Simulation summary

## O1 Sn1 [Pmn2_1], atomically thin sheet, 2L
PBE+D3(BJ) results
remark: doubtful
separation of the outermost nuclei along the surface normal: 8.470 angstrom

## H2 Mn1 O2, neutral v_Mn defect in a sheet, 35-atom supercell
DFT-PBEsol results
remark: not the ground state
separation of the outermost nuclei along the surface normal: 4.162 angstrom
mean outward displacement of first-shell atoms from the defect site: 0.134 angstrom
largest displacement of a host atom: 1.258 angstrom

## Bi1 F1 S2 Sr1, neutral v_S defect (5-fold site) in a sheet, 20-atom supercell
DFT (r2SCAN) results
separation of the outermost nuclei along the surface normal: 10.31 angstrom
largest displacement of a host atom: 0.854 angstrom

## S3 Sb4 Se1 Te2, neutral v_Te defect (6-fold site) in a sheet, 20-atom supercell
DFT-PBEsol results
separation of the outermost nuclei along the surface normal: 6.938 angstrom
mean outward displacement of first-shell atoms from the defect site: -0.224 angstrom
largest displacement of a host atom: 0.485 angstrom

## SnGeC2, neutral C vacancy (next to 2 Ge and 1 Sn) in a sheet, 32-atom cell
DFT-PBEsol results
separation of the outermost nuclei along the surface normal: 0.000 angstrom
mean outward displacement of first-shell atoms from the defect site: -0.098 angstrom
largest displacement of a host atom: 0.380 angstrom

## Bi3 S6 Sb1, neutral v_Bi defect (site 3 of 3) in a sheet, 30-atom supercell
DFT-PBE results
separation of the outermost nuclei along the surface normal: 5.600 angstrom
mean outward displacement of first-shell atoms from the defect site: 0.351 angstrom
largest displacement of a host atom: 0.612 angstrom

## Ga1 Ge1 Te1, neutral Te_Ge defect in a sheet, 24-atom supercell
DFT-PBE results
separation of the outermost nuclei along the surface normal: 8.727 angstrom
mean outward displacement of first-shell atoms from the defect site: 0.302 angstrom
largest displacement of a host atom: 0.326 angstrom

## Mo1 S3 Te1 W1, Ta_W defect in a sheet, 16.7% Ta doping
DFT (r2SCAN) results
separation of the outermost nuclei along the surface normal: 3.489 angstrom
avg. dopant–NN distance (4 neighbors): 2.437 angstrom
relative variation of the area per atom: 1.385 %

## Bi3 Sb1 Se2 Te4, neutral Te_Bi defect (site 2 of 3) in a sheet, 20-atom supercell
DFT-PBEsol results
separation of the outermost nuclei along the surface normal: 7.351 angstrom
mean outward displacement of first-shell atoms from the defect site: -0.078 angstrom
largest displacement of a host atom: 0.123 angstrom

## Hf2 S4 Te2 Zr1, neutral Te_Hf defect in a sheet, 36-atom supercell
DFT (r2SCAN) results
separation of the outermost nuclei along the surface normal: 3.763 angstrom
mean outward displacement of first-shell atoms from the defect site: 0.090 angstrom
largest displacement of a host atom: 0.106 angstrom

## Hf1 I1 N1, neutral v_N defect in a sheet, 24-atom simulation cell, biaxially strained in-plane by -2%
DFT-PBEsol results
separation of the outermost nuclei along the surface normal: 6.967 angstrom
mean outward displacement of first-shell atoms from the defect site: 0.021 angstrom
largest displacement of a host atom: 0.076 angstrom

## Br1 P1 Ti1, neutral v_Br defect in a sheet, 36-atom supercell
DFT (r2SCAN) results
separation of the outermost nuclei along the surface normal: 3.085 angstrom
mean outward displacement of first-shell atoms from the defect site: 0.191 angstrom
largest displacement of a host atom: 0.213 angstrom

## Ga6 S2 Se1 Te3, neutral v_Ga defect (next to 1 Ga and 3 Te) in a sheet, 36-atom supercell
DFT-PBEsol results
separation of the outermost nuclei along the surface normal: 5.217 angstrom
mean outward displacement of first-shell atoms from the defect site: -0.305 angstrom
largest displacement of a host atom: 1.433 angstrom

## Hf1 S2, neutral S_Hf defect in a sheet, 36-atom supercell
DFT (LDA) results
separation of the outermost nuclei along the surface normal: 2.913 angstrom
largest displacement of a host atom: 0.166 angstrom

## GeSb2Se2Te2, neutral Ge vacancy in a sheet, 28-atom cell
rVV10 results
separation of the outermost nuclei along the surface normal: 11.00 angstrom
mean outward displacement of first-shell atoms from the defect site: -0.120 angstrom
largest displacement of a host atom: 1.007 angstrom

## Pt1 Se2 Te2 Zr1, Bi_Te defect (next to 2 Pt and 1 Zr) in a sheet, 8.33% Bi doping
DFT-PBE results
separation of the outermost nuclei along the surface normal: 3.560 angstrom
avg. dopant–NN distance (3 neighbors): 2.888 angstrom
relative variation of the area per atom: 0.272 %

## As1 Bi1 In2, Se_As defect in a sheet, 11.1% Se doping
DFT (r2SCAN) results
separation of the outermost nuclei along the surface normal: 3.734 angstrom
avg. dopant–NN distance (4 neighbors): 2.839 angstrom
relative variation of the area per atom: 2.071 %

## S6 Sn2 Zr1, neutral v_S defect (next to 2 Sn and 1 Zr) in a sheet, 27-atom supercell
DFT (r2SCAN) results
separation of the outermost nuclei along the surface normal: 3.232 angstrom
mean outward displacement of first-shell atoms from the defect site: 0.121 angstrom
largest displacement of a host atom: 0.517 angstrom

## C, B_C defect in a sheet, 3.12% B doping
DFT-PBE results
separation of the outermost nuclei along the surface normal: 0.000 angstrom
avg. dopant–NN distance (3 neighbors): 1.495 angstrom
relative variation of the area per atom: 1.072 %

## Ga3 Se1 Te2, neutral Ga_Te defect (site 1 of 4) in a sheet, 36-atom supercell
DFT-PBEsol results
separation of the outermost nuclei along the surface normal: 5.501 angstrom
mean outward displacement of first-shell atoms from the defect site: 0.041 angstrom
largest displacement of a host atom: 0.301 angstrom

## As1 Br1 Sb4 Te4, Mg_Sb defect (site 4 of 4) in a sheet, 12.5% Mg doping
DFT-PBEsol results
separation of the outermost nuclei along the surface normal: 7.410 angstrom
avg. dopant–NN distance (6 neighbors): 2.995 angstrom
relative variation of the area per atom: -0.386 %

## Cd, film with its surfaces parallel to the (111) planes, ca. 13 Å thick
DFT-PBEsol results
remark: doubtful
separation of the outermost nuclei along the surface normal: 10.28 angstrom

## Mo1 Te4 W1, neutral Mo_W defect in a sheet, 36-atom simulation cell, biaxially strained in-plane by +0.8%
DFT-PBE results
separation of the outermost nuclei along the surface normal: 3.607 angstrom
mean outward displacement of first-shell atoms from the defect site: -0.003 angstrom
largest displacement of a host atom: 0.005 angstrom

## GeSe, Al substituting for Ge in a sheet, 5.56% Al
DFT-PBEsol results
separation of the outermost nuclei along the surface normal: 2.921 angstrom
avg. dopant–NN distance (3 neighbors): 2.523 angstrom
relative variation of the area per atom: -0.795 %